DFT results

ωB97M-V/C-PCM//B3LYP-D4 predicts that the aqueous cleavage of the Si-O bond of Si(OH)-O at a bridgehead of the cage Si(OSiH2O)3SiH (a cluster model of SiO2) by H3PO4 (associative pathway, 3 additional explicit waters, etchant concentration 1 mol/L) (remark: this method missed its lab check) has a Gibbs energy of the reactant complex relative to the separated reactants (25 °C) of 20.7 kJ/mol, a Gibbs energy of the first transition state relative to the separated reactants (Si-O forms, 25 °C) of 60.5 kJ/mol, a Gibbs energy of the intermediate relative to the separated reactants (adduct, 25 °C) of 53.1 kJ/mol, a Gibbs energy of the second transition state relative to the separated reactants (Si-O breaks and H transfer, 25 °C) of 78.5 kJ/mol and a Gibbs energy of the product complex relative to the separated reactants (25 °C) of 24.2 kJ/mol.
scalar-relativistic PBE0 predicts that an isolated C⁰–Ti⁰ atom pair (most stable electronic state found, E = 0 for the dissociated atoms) (remark: not checked against measurements) has an interaction energy (0.8 Å apart) of 58.24 eV, an interaction energy (0.9 Å apart) of 31.49 eV, an interaction energy (1 Å apart) of 16.04 eV, an interaction energy (1.1 Å apart) of 7.008 eV, an interaction energy (1.2 Å apart) of 1.785 eV and an interaction energy (1.3 Å apart) of -1.217 eV.
GGA-PBEsol predicts that diffusion of the Si vacancy along the (111) twin boundary in MnP-type NiSi (remark: not checked against measurements) has a segregation energy from the same defect in bulk NiSi (negative if bound) of -0.55 eV.
r2SCAN+rVV10 predicts that P42/nmc-phase ZrO2 whose cation sites are 3.12% Mg and whose O sites are 1.56% vacant, the vacancies compensating the dopant (coherent with the (111) plane of the polar phase at +2% biaxial strain, in its own most stable orientation, one SQS supercell (Zr31MgO63)) (remark: this method missed its lab check; the tetragonal cell is distorted, and is tetragonal only on average) has a mean static permittivity (at fixed strain) of 39.4, a static permittivity normal to the film (at fixed strain, with its fourfold axis at about 55° to the film's normal) of 28.9, a lowest principal static permittivity (at fixed strain) of 19.7, a middle principal static permittivity (at fixed strain) of 37.5 and a highest principal static permittivity (at fixed strain) of 61.0.
RPBE on rescaled r2SCAN geometries gives an isolated 0.7 nm thick (10-10) slab of Ru (space group P63/mmc) (6-layer slab, Ru-terminated on both sides with an as-cut outer interlayer spacing of 0.78 Å, ordered Cl adlayer on the top surface at 8.7 atoms/nm², transport along [1-210] at 300 K) (remark: not checked against measurements; functionals differ widely on its moments; the adsorbed atoms are so close that they probably repel and overlap) a ballistic conductance per width (Fermi level shifted by -0.2 eV) of 12.5 G₀/nm, a ballistic conductance per width (Fermi level shifted by -0.1 eV) of 13.3 G₀/nm, a ballistic conductance per width (Fermi level shifted by +0.1 eV) of 11.6 G₀/nm and a ballistic conductance per width (Fermi level shifted by +0.2 eV) of 10.8 G₀/nm.
LDA gives Lu-doped wurtzite AlN with Lu on 25% of cation sites (σ = 0, single SQS configuration, Al36Lu12N48) a static permittivity perpendicular to c (at fixed strain) of 9.32 and a static permittivity along c (at fixed strain) of 11.91.
LAK predicts that Ni4ZrP2 (space group P42/mnm) (r2SCAN-relaxed structure) has a mean Fermi velocity of 2.71 ×10⁵ m/s.
r2SCAN+rVV10//rev-vdW-DF2 gives the reaction Ti(NH)F4* → TiF4* + NH* on N/Ti-terminated TiN(100) (remark: this method puts whole depositions too far uphill) a reaction energy (each species adsorbed separately) of 0.90 eV.
r2SCAN+rVV10 gives amorphous SiO2 bearing 4.1 Si-CH3 per nm², with adsorbed CO (intact molecule, surface coverage 0.69 nm^-2) (remark: one small patch, and a learned potential made the glass) a net Bader charge on the adsorbate of 0.00 e and a vacuum level shift on adsorption of 0.02 eV.
HSE06-D3(BJ)//r2SCAN+rVV10 predicts that the reaction PH3(g) + H* → PH2* + H2(g) (exchange with a surface group; the two bonds swap partners) at a surface Si atom on H-covered Si(001)-(2×1) whose reaction site has one P atom directly underneath (slab model with a 2.36 nm² lateral cell) (remark: not checked against measurements; its electronic state is in doubt) has an adsorption energy before reaction (negative if bound) of -0.33 eV, a reaction energy (from the separated reactants to the separated products) of -0.37 eV, a reaction energy (from the separated reactants to the adsorbed products, before desorption) of -0.42 eV and a desorption energy of the gaseous product of 0.05 eV.
r²SCAN predicts that ScAl3 (space group Pm-3m) (L12-ordered, fully relaxed [110] tensile test) has a transverse strain (perpendicular to the load and to [001], at 1% tensile strain) of -0.1 %, a transverse strain (perpendicular to the load and to [001], at 2.5% tensile strain) of -0.4 %, a transverse strain (perpendicular to the load and to [001], at 5% tensile strain) of -0.8 %, a transverse strain (perpendicular to the load and to [001], at 7.5% tensile strain) of -1.2 %, a transverse strain (perpendicular to the load and to [001], at 10% tensile strain) of -1.5 % and a transverse strain (perpendicular to the load and to [001], at 12.5% tensile strain) of -1.7 %.
ωB97M-V/C-PCM//B3LYP-D4 gives the Si-N cleavage reaction in the SiN_x wet etch by aqueous HF (model cluster Si(NH2)2(OH)-NHSiH3) (associative pathway, 3 additional explicit waters, etchant concentration 1 mol/L) (remark: this method missed its lab check; in ωB97M-V/SMD it lies below a neighboring minimum, so is no barrier from that side) a Gibbs energy of the second transition state relative to the separated reactants (H transfer, 25 °C) of 0.6 kJ/mol, a Gibbs energy of the fifth transition state relative to the separated reactants (H transfer, 25 °C) of -14.4 kJ/mol and a Gibbs energy of the seventh transition state relative to the separated reactants (Si-N breaks, 25 °C) of -1.1 kJ/mol.